Computed values

We ran r2SCAN+rVV10 on one Sr atom on free-standing monolayer 1H-MoS2 with two neighbouring S vacancies in the upper face (where it lands from below) and found that its QB(Sr) is 1.56 e, its Hirshfeld spin moment of Sr is 0.00 μB, its total magnetisation is 0 μB and its r_min(Sr–S) is 2.72 Å. When an extra Sr atom in organosilicate glass (SiCOH) with two methyl groups to three Si (charge +2, mean over cells) is calculated with DFT-r2SCAN (remark: the glass is a bond-switching model), the Q_Bader(Sr) at the saddle point of the migration path is 1.72 e, the total spin moment at the transition state (TS) of the hop is 0 μB, the nearest-neighbour distance of Sr at the migration saddle point is 2.41 Å and the elastic strain energy of the glass network at the migration transition state is 1.56 eV. When a Hf_{Ti} center in tetragonal SrTiO3 (charge 0, atom: Sr with 12 O at 2.63 to 2.95 Å, 3.4 Å from the defect) is calculated with DFT-r2SCAN, the ground-state Bader charge of Sr is 1.62 e and the Bader charge difference Δq of Sr (defective minus pristine crystal) is -0.01 e.